Simulation summary

* Al2Y (Fd-3m, cubic), antisite mixing between the sublattices, long-range atomic order 0.76, ordered limit 1, random limit 0: GGA-PBEsol N(E_F) 0.57 states/(eV atom), E − E_perfect per atom 0.164 eV per atom
* elemental ruthenium (P63/mmc, hexagonal), randomly distributed P_Ru substitutional defects, 6.2 defects per 100 lattice sites: r2SCAN on PBEsol geometries N(E_F) 0.77 states/(eV atom)
* CoSi (P213), free-standing 0.81 nm diameter [110] nanowire, 30 atoms per repeat, as Co15Si15: RPBE on rescaled r2SCAN geometries N(E_F) 0.624 states/(eV atom)
* molybdenum (Im-3m, cubic), isolated [111] nanowire with a diameter of 1.64 nm, made, 37-atom repeat unit: PBEsol on rescaled r2SCAN geometries N(E_F) 0.782 states/(eV atom)
* RhAl (Pm-3m), free-standing 0.77 nm thick (111) film, 9 atomic layers, both faces Al-terminated: r²SCAN N(E_F) 0.272 states/(eV atom)
* gold (Fm-3m, cubic), substrate-free layer, 3.06 nm thick, parallel to the (110) plane, 21 monolayers: PBEsol + non-self-consistent spin-orbit coupling on rescaled r2SCAN geometries N(E_F) 0.330 states/(eV atom)
* Ru65C35 (amorphous), quenched from the melt: r2SCAN on PBEsol geometries (remark: some light atoms bonded to each other; not fully relaxed; a learned potential made the glass) DOS at the Fermi level 0.72 states/(eV atom)
* iridium (Fm-3m, cubic), substrate-free layer, 0.41 nm thick, parallel to the (110) plane, 3 monolayers: PBEsol on rescaled r2SCAN geometries N(E_F) 1.61 states/(eV atom)